{"formula": "amorphous indium gallium zinc oxide with an atomic ratio of In:Ga:Zn = 3:1:2", "case": "Ga atom (bonded to 4 O; 3.17 Å from the defect) at interstitial H (charge -1; as a hydroxyl; nearest metals Zn at 2.4 Å, Zn at 2.5 Å, Ga at 2.9 Å, Ga at 3.2 Å and In at 3.3 Å)", "xc": "HSE06 on r2SCAN geometries", "remark": "such values missed their lab check; a learned potential made the glass; it may ionize in a larger cell; metals trap two of the electrons, and in HSE06 such forms are almost never as stable as charge +1; includes a lasting rearrangement of the glass", "⁷¹Ga quadrupole coupling constant (C_Q) [MHz]": 20.8}
{"formula": "amorphous indium gallium zinc oxide with an atomic ratio of In:Ga:Zn = 3:2:1", "case": "Ga atom (bonded to 5 O at 1.86 to 2.16 Å), defect-free, melt-quenched sample 8", "xc": "r²SCAN", "remark": "such values missed their lab check; a learned potential made the glass", "⁷¹Ga quadrupole coupling constant (C_Q) [MHz]": -17.7, "asymmetry ηQ of the quadrupole coupling tensor": 0.42}
{"formula": "amorphous indium gallium oxide with an atomic In:Ga ratio of 1:5", "case": "Ga atom (bonded to 4 O; 3.49 Å from the defect) at an O vacancy (charge 0; the missing O was bonded to 3 Ga; nearest metals Ga at 1.4 Å, Ga at 1.8 Å, Ga at 2.2 Å, Ga at 3.4 Å and Ga at 3.4 Å)", "xc": "HSE06 on r2SCAN geometries", "remark": "such values missed their lab check; a learned potential made the glass", "⁷¹Ga quadrupole coupling constant (C_Q) [MHz]": 20.2}
{"formula": "amorphous Ga2O3", "case": "Ga atom (bonded to 4 O; 3.33 Å from the defect) at an O vacancy holding two H (charge 0; as two H on metals; the missing O was bonded to 3 Ga; nearest metals Ga at 1.8 Å, Ga at 1.9 Å, Ga at 2.0 Å, Ga at 2.8 Å and Ga at 3.2 Å)", "xc": "HSE06 on r2SCAN geometries", "remark": "such values missed their lab check; a learned potential made the glass", "⁷¹Ga quadrupole coupling constant (C_Q) [MHz]": -15.4}
{"formula": "amorphous indium gallium zinc oxide with an atomic ratio of In:Ga:Zn = 1:4:1", "case": "Ga atom (bonded to 4 O and 1 H; to 4 O without the defect; 1.92 Å from the defect) at an O vacancy holding one H (charge -1; as H on metal; the missing O was bonded to 1 In and 2 Ga; nearest metals In at 1.8 Å, Ga at 1.8 Å, Ga at 2.4 Å, Ga at 3.2 Å and Ga at 3.3 Å)", "xc": "HSE06 on r2SCAN geometries", "remark": "such values missed their lab check; a learned potential made the glass; metals trap two of the electrons, and in HSE06 such forms are almost never as stable as charge +1", "⁷¹Ga quadrupole coupling constant (C_Q) [MHz]": -14.6}
{"formula": "amorphous Ga-Zn oxide (Ga:Zn = 2:1)", "case": "Ga atom (bonded to 4 O; 2.44 Å from the defect) at an O vacancy with one H 3.0 Å away (charge -1; as H on metal; the missing O was bonded to 2 Ga and 2 Zn; the metals nearest to the vacant site are Ga at 1.1 Å, Ga at 1.7 Å, Zn at 2.5 Å, Ga at 3.2 Å and Zn at 3.4 Å)", "xc": "HSE06 on r2SCAN geometries", "remark": "such values missed their lab check; a learned potential made the glass; metals trap two of the electrons; includes a lasting rearrangement of the glass", "⁷¹Ga quadrupole coupling constant (C_Q) [MHz]": 22.0}
{"formula": "amorphous gallium zinc oxide with an atomic Ga:Zn ratio of 1:2", "case": "Ga atom (bonded to 4 O at 1.86 to 1.89 Å), defect-free, melt-quenched sample 3", "xc": "r²SCAN", "remark": "such values missed their lab check; a learned potential made the glass", "⁷¹Ga quadrupole coupling constant (C_Q) [MHz]": -3.9, "asymmetry ηQ of the quadrupole coupling tensor": 0.16}
{"formula": "amorphous gallium zinc oxide with an atomic Ga:Zn ratio of 5:1", "case": "Ga atom (bonded to 4 O; 3.61 Å from the defect) at an O vacancy (charge 0; the missing O was bonded to 1 Ga and 2 Zn; nearest metals Ga at 1.5 Å, Zn at 1.6 Å, Zn at 2.5 Å, Ga at 3.2 Å and Ga at 3.5 Å)", "xc": "r²SCAN", "remark": "such values missed their lab check; a learned potential made the glass; the sign means little, as η is near 1", "⁷¹Ga quadrupole coupling constant (C_Q) [MHz]": 14.5, "asymmetry ηQ of the quadrupole coupling tensor": 0.93}
{"formula": "amorphous indium gallium oxide with an atomic In:Ga ratio of 1:2", "case": "Ga atom (bonded to 5 O; 2.32 Å from the defect) at an O vacancy with two H 3.5 and 4.1 Å away (charge 0; as two H on metals; the missing O was bonded to 1 In and 2 Ga; the metals nearest to the vacant site are Ga at 2.0 Å, In at 2.0 Å, Ga at 2.3 Å, In at 3.0 Å and In at 3.5 Å)", "xc": "LAK on r2SCAN geometries", "remark": "such values missed their lab check; a learned potential made the glass", "⁷¹Ga quadrupole coupling constant (C_Q) [MHz]": -20.6}
{"formula": "amorphous indium gallium oxide with an atomic In:Ga ratio of 1:1", "case": "Ga atom (bonded to 5 O; 3.28 Å from the defect) at interstitial H (charge -1; as H on metal; nearest metals Ga at 1.7 Å, Ga at 2.0 Å, In at 3.1 Å, In at 3.1 Å and In at 3.3 Å)", "xc": "LAK on r2SCAN geometries", "remark": "such values missed their lab check; a learned potential made the glass; usually not the lowest form at this charge", "⁷¹Ga quadrupole coupling constant (C_Q) [MHz]": 11.0}
{"formula": "low-density amorphous structure of InGaZnO4 at 5.24 grams per cubic centimetre", "case": "Ga atom (bonded to 4 O; 3.41 Å from the defect) at an O vacancy holding two H (charge 0; as two H on metals; the missing O was bonded to 1 In, 1 Ga and 1 Zn; nearest metals Ga at 1.7 Å, Zn at 2.0 Å, In at 2.6 Å, Zn at 3.0 Å and In at 3.6 Å)", "xc": "HSE06 on r2SCAN geometries", "remark": "such values missed their lab check; a learned potential made the glass; includes a lasting rearrangement of the glass", "⁷¹Ga quadrupole coupling constant (C_Q) [MHz]": 22.1}
{"formula": "amorphous indium gallium zinc oxide with an atomic ratio of In:Ga:Zn = 2:3:1", "case": "Ga atom (bonded to 5 O at 1.82 to 2.10 Å), defect-free, melt-quenched sample 3", "xc": "r²SCAN", "remark": "such values missed their lab check; a learned potential made the glass", "⁷¹Ga quadrupole coupling constant (C_Q) [MHz]": 17.0, "asymmetry ηQ of the quadrupole coupling tensor": 0.50}
{"formula": "amorphous In-Ga-Zn oxide (In:Ga:Zn = 1:1:2)", "case": "Ga atom (bonded to 4 O; 2.84 Å from the defect) at interstitial H (charge -1; as a hydroxyl; nearest metals Zn at 2.5 Å, Zn at 2.5 Å, Zn at 2.7 Å, Ga at 2.8 Å and In at 3.1 Å)", "xc": "LAK on r2SCAN geometries", "remark": "such values missed their lab check; a learned potential made the glass; it may ionize in a larger cell; metals trap two of the electrons, and in HSE06 such forms are almost never as stable as charge +1; includes a lasting rearrangement of the glass", "⁷¹Ga quadrupole coupling constant (C_Q) [MHz]": -21.7}
{"formula": "amorphous indium gallium zinc oxide with an atomic ratio of In:Ga:Zn = 1:1:4", "case": "Ga atom (neighbours O at 1.83, 1.85 and 1.88 Å; H at 1.63 Å; nearest metal Zn at 2.96 Å; 1.63 Å from the defect) at an O vacancy holding two H (charge +2; as one H on metal and a hydroxyl; the missing O was bonded to 1 In, 1 Ga and 2 Zn; nearest metals Ga at 1.9 Å, Zn at 2.0 Å, In at 2.6 Å, Ga at 3.3 Å and Zn at 3.5 Å)", "xc": "HSE06 on r2SCAN geometries", "remark": "such values missed their lab check; a learned potential made the glass; the structure isn't a minimum in HSE06; the sign means little, as η is near 1", "⁷¹Ga quadrupole coupling constant (C_Q) [MHz]": 8.0, "asymmetry ηQ of the quadrupole coupling tensor": 0.98}
{"formula": "amorphous indium gallium zinc oxide with an atomic ratio of In:Ga:Zn = 1:3:2", "case": "Ga atom (bonded to 4 O; to 5 O without the defect; 2.38 Å from the defect) at an O vacancy (charge +2; the missing O was bonded to 1 In, 2 Ga and 1 Zn; nearest metals In at 2.1 Å, Zn at 2.3 Å, Ga at 2.4 Å, Ga at 2.4 Å and In at 2.8 Å)", "xc": "LAK on r2SCAN geometries", "remark": "such values missed their lab check; a learned potential made the glass", "⁷¹Ga quadrupole coupling constant (C_Q) [MHz]": 17.7}
{"formula": "amorphous indium gallium zinc oxide with an atomic ratio of In:Ga:Zn = 2:1:1", "case": "Ga atom (bonded to 4 O; to 5 O without the defect; 2.17 Å from the defect) at an O vacancy (charge +2; the missing O was bonded to 1 In, 2 Ga and 1 Zn; nearest metals In at 1.9 Å, Ga at 2.2 Å, Zn at 2.2 Å, Ga at 2.3 Å and Zn at 2.9 Å)", "xc": "LAK on r2SCAN geometries", "remark": "such values missed their lab check; a learned potential made the glass", "⁷¹Ga quadrupole coupling constant (C_Q) [MHz]": -10.1}
{"formula": "amorphous indium gallium zinc oxide with an atomic ratio of In:Ga:Zn = 5:1:3", "case": "Ga atom (with a share of the trapped electrons; neighbours O at 1.88, 1.95 and 1.97 Å; nearest metal In at 2.64 Å; 4.63 Å from the defect) at interstitial H (charge -1; as a hydroxyl; nearest metals Zn at 2.6 Å, Zn at 2.6 Å, In at 2.6 Å, In at 2.6 Å and Ga at 2.7 Å)", "xc": "LAK on r2SCAN geometries", "remark": "such values missed their lab check; a learned potential made the glass; metals trap two of the electrons, and in HSE06 such forms are almost never as stable as charge +1; includes a lasting rearrangement of the glass", "⁷¹Ga quadrupole coupling constant (C_Q) [MHz]": -22.4, "asymmetry ηQ of the quadrupole coupling tensor": 0.27}
{"formula": "amorphous In-Ga-Zn oxide (In:Ga:Zn = 1:2:1)", "case": "Ga atom (bonded to 4 O at 1.82 to 1.86 Å), defect-free, quenched sample 8", "xc": "HSE06 on r2SCAN geometries", "remark": "such values missed their lab check; a learned potential made the glass", "⁷¹Ga quadrupole coupling constant (C_Q) [MHz]": 9.7}
{"formula": "amorphous gallium zinc oxide with an atomic Ga:Zn ratio of 1:5", "case": "Ga atom (bonded to 4 O; 2.49 Å from the defect) at an O vacancy (charge +2; the missing O was bonded to 1 Ga and 3 Zn; nearest metals Zn at 1.8 Å, Zn at 2.1 Å, Zn at 2.3 Å, Ga at 2.5 Å and Zn at 3.2 Å)", "xc": "HSE06 on r2SCAN geometries", "remark": "such values missed their lab check; a learned potential made the glass", "⁷¹Ga quadrupole coupling constant (C_Q) [MHz]": 18.8}
{"formula": "amorphous Ga-Zn oxide (Ga:Zn = 1:1)", "case": "Ga atom (bonded to 4 O; 3.68 Å from the defect) at an O vacancy holding one H (charge -1; as H on metal; the missing O was bonded to 2 Ga and 1 Zn; nearest metals Ga at 1.2 Å, Ga at 1.7 Å, Zn at 2.7 Å, Ga at 3.5 Å and Zn at 3.6 Å)", "xc": "HSE06 on r2SCAN geometries", "remark": "such values missed their lab check; a learned potential made the glass; metals trap two of the electrons", "⁷¹Ga quadrupole coupling constant (C_Q) [MHz]": 11.4}
{"formula": "amorphous In-Ga-Zn oxide (In:Ga:Zn = 1:3:6)", "case": "Ga atom (bonded to 4 O; 3.40 Å from the defect) at interstitial H (charge -1; as H on metal; nearest metals Zn at 1.6 Å, Zn at 1.7 Å, Zn at 2.9 Å, Zn at 3.1 Å and Zn at 3.2 Å)", "xc": "HSE06 on r2SCAN geometries", "remark": "such values missed their lab check; a learned potential made the glass; usually not the lowest form at this charge; includes a lasting rearrangement of the glass", "⁷¹Ga quadrupole coupling constant (C_Q) [MHz]": 16.5}
{"formula": "amorphous indium gallium zinc oxide with an atomic ratio of In:Ga:Zn = 2:1:3", "case": "Ga atom (bonded to 4 O; 3.99 Å from the defect) at an O vacancy holding two H (charge +2; as one H on metal and a hydroxyl; the missing O was bonded to 2 In and 2 Zn; nearest metals In at 2.1 Å, In at 2.2 Å, Zn at 2.6 Å, Zn at 3.1 Å and Zn at 3.2 Å)", "xc": "HSE06 on r2SCAN geometries", "remark": "such values missed their lab check; a learned potential made the glass", "⁷¹Ga quadrupole coupling constant (C_Q) [MHz]": -16.4}
{"formula": "amorphous indium gallium zinc oxide with an atomic ratio of In:Ga:Zn = 5:1:6", "case": "Ga atom (bonded to 5 O; to 4 O without the defect; 3.48 Å from the defect) at an O vacancy (charge 0; the missing O was bonded to 4 Zn; nearest metals Zn at 1.6 Å, Zn at 1.6 Å, Zn at 1.7 Å, Zn at 2.1 Å and Ga at 3.5 Å)", "xc": "LAK on r2SCAN geometries", "remark": "such values missed their lab check; a learned potential made the glass; the sign means little, as η is near 1", "⁷¹Ga quadrupole coupling constant (C_Q) [MHz]": 13.7}
{"formula": "amorphous indium gallium zinc oxide with an atomic ratio of In:Ga:Zn = 3:1:1", "case": "Ga atom (bonded to 4 O; 3.86 Å from the defect) at an O vacancy (charge +2; the missing O was bonded to 2 In and 1 Ga; nearest metals Ga at 2.1 Å, In at 2.2 Å, In at 2.3 Å, In at 3.2 Å and Zn at 3.3 Å)", "xc": "HSE06 on r2SCAN geometries", "remark": "such values missed their lab check; a learned potential made the glass; includes a lasting rearrangement of the glass", "⁷¹Ga quadrupole coupling constant (C_Q) [MHz]": -18.8}